Simulation summary

3C-SiC, substitutional cobalt on the carbon site (Co_C), q = +1, Co relaxed into a vacancy–Co_i-like complex, phonon–electron scattering omitted, n_def = 1 × 10^20 cm^-3 | PBEsol (partly with r²SCAN force constants) + T-matrix and Boltzmann transport (remark: the same calculation in r2SCAN missed its lab check on dopants that give free carriers; the defect's scattering is probably a little low; from a small supercell, whose images affect the defect strongly; rough, as a distortion around the defect is nearly unstable) | avg. phonon-defect relaxation rate 1/τ_def (f = 2 THz) 430 ns⁻¹ | avg. phonon-defect relaxation rate 1/τ_def (f = 3 THz) 14 ns⁻¹ | avg. phonon-defect relaxation rate 1/τ_def (f = 4 THz) 19 ns⁻¹ | avg. phonon-defect relaxation rate 1/τ_def (f = 6 THz) 230 ns⁻¹ | avg. phonon-defect relaxation rate 1/τ_def (f = 8 THz) 170 ns⁻¹ | avg. phonon-defect relaxation rate 1/τ_def (f = 12 THz) 160 ns⁻¹